amorphous SiO2 with 4.1 OH per nm², band of the O-H stretch of hydrogen-bonded OH bonded to Si (the highest in wavenumber of 3 such; one mode per cell) at the reacting site before the step O-H* + O-Hf(C5H5)(NMe2)2* → (O)2Hf(C5H5)(NMe2)* + HNMe2 (earlier: HfCp(NMe2)3 binds at O-H and loses NMe2 as HNMe2), 1.5 nm² cell by r²SCAN+rVV10 (remark: not checked against measurements; one small patch, and a learned potential made the glass) => infrared intensity (per cell, field normal to the surface) 37 km/mol
H/Si(110) (H-capped everywhere but the reacting site), band of the rock of CH3 bonded to Si (mixed with the wag of SiH2 bonded to C and Si; the higher in wavenumber of 2 such; 2 modes per cell) at the reacting site before the step SiH2CH3* → SiH* + CH4(g) (at two bonded surface atoms (Si-SiH2CH3 and Si-H)), 1.3 nm² surface cell by r²SCAN+rVV10 (remark: not checked against measurements; this method's intensities are noisy on Si and Ge, and weak ones by twofold or more) => infrared intensity (per cell, field normal to the surface) 100 km/mol